DFT results

Task: estimate the r2SCAN + spin-orbit coupling result for double perovskite Sr₂CrSbO₆ in I4/m.
Answer: orbital moment μL of Cr for spins parallel to the a axis -0.029 Bohr magnetons

Q: What does r2SCAN with HSE06 band edges give for bismuth-site lead in BWO (Bi₂WO₆) in Pca2₁ (site 4a at 0.02 0.08 0, in the growth that favours it most)?
A: The ΔEf(q = +1) with the Fermi energy at the VBM is -0.14 eV.

Task: estimate the r2SCAN + spin-orbit coupling result for RbCuMnSe2 in I-4m2.
Answer: magnetocrystalline anisotropy K 0.033 MJ/m³ and MCA energy 0.025 meV per magnetic atom

Q: What does r²SCAN give for Zr4PtGa in P4/mcc?
A: The plasma energy ħω_p is 2.54 eV, the rms electron group velocity at EF is 2.43 ×10⁵ m/s, the bulk resistivity × electron mean free path is 20.1 ×10⁻¹⁶ Ω m², the ħω_p,min is 2.17 eV, the maximum plasma energy ħω_p is 3.16 eV and the ρ0λ along the best axis is 13.7 ×10⁻¹⁶ Ω m².